Computed values

Al2O3, Au migration by the interstitial mechanism, corundum, charge +1 by RPA+ on r2SCAN's orbitals (remark: this method missed its lab check) -> migration energy E$_{m}$ for 3D transport 1.43 eV